Computed values

Formula; Space group; expt.; Functional; Remark; Result
C6H5NO7PbS; P-1, no. 2; -; r²SCAN+rVV10; -; "nitrogen electric field gradient (Vzz) -2.46 ×10²¹ V/m²; (Vxx − Vyy)/Vzz at the N site 0.40; magnitude of the N quadrupole coupling constant 1.22 MHz; highest zero-field quadrupole resonance frequency of the N nuclei 1.04 MHz; lead electric field gradient (Vzz) 13.0 ×10²¹ V/m²; (Vxx − Vyy)/Vzz at the Pb site 0.13"
olivine-type Tm2ZnS4; -; band gap 3.6 eV (olivine type); HSE; 4f levels left out; theoretical energy band gap 3.37 eV
C18H24Au2Cl2N8P2; P-1; -; r²SCAN+rVV10; -; "avg. Bader charge (Au) 0.05 e; avg. Bader charge (C) 0.26 e; avg. Bader charge (P) 2.11 e; avg. Bader charge (N) -1.27 e; avg. Bader charge (H) 0.09 e; avg. Bader charge (Cl) -0.56 e"
Pd2HfIn; P4/mmm, no. 123; -; r²SCAN; -; "n(Pd 4d) per atom summed over filled states 9.2; occupied Pd 4d band center relative to the Fermi level -3.66 eV; n(Hf 5d) per atom summed over filled states 2.8; occupied Hf 5d band center relative to the Fermi level -3.02 eV; n(In 5s) per atom summed over filled states 1.1; occupied In 5s band center relative to the Fermi level -6.02 eV"
Ni5Rh2Cu; I4/mmm; -; r²SCAN; -; "Ni-3d N(EF) per eV per Ni atom 0.85; Rh-4d N(EF) per eV per Rh atom 0.74; Cu-3d N(EF) per eV per Cu atom 0.24"
Sr3Ge2As4; C2/c, no. 15; -; r²SCAN+rVV10; -; energy separation ΔE to the next valence band 0.29 eV
MnNiAu; Cmcm, no. 63; -; r²SCAN; -; DOS(EF) (with SOC) 0.38 per eV per atom
FeRh2Ir; I4/mmm, no. 139; -; r²SCAN; -; worst-axis ρ0λ 20.3 ×10⁻¹⁶ Ω m²